| Crystal | Symmetry | Case | Method | Result |
|---|---|---|---|---|
| In3Ga3STe5 | - | neutral Te-on-S antisite in a sheet, 60-atom cell | HSE06 | separation of the outermost nuclei along the surface normal 5.935 Å; mean radial shift ⟨Δr⟩ of the defect's first neighbours (negative if inward) 0.088 Å; maximum atomic displacement in the host lattice 0.178 Å |
| BiSnBa2O6 | Fm-3m | - | HSE06 | computed energy gap 0.00 eV |
| SrCo6S8 | R-3 | neutral S vacancy (4-fold site), 30-atom cell | r2SCAN | mean radial shift ⟨Δr⟩ of the defect's first neighbours (negative if inward) 0.169 Å; maximum atomic displacement in the host lattice 0.391 Å |
| AgAu2RhMg4 | R-3m | Sn on the Mg site (next to 3 Ag, 4 Au, 6 Mg and 1 Rh), 1 in 16 | r²SCAN+SOC | N(E) within ~0.4 eV of E_F 0.295 states/eV per atom |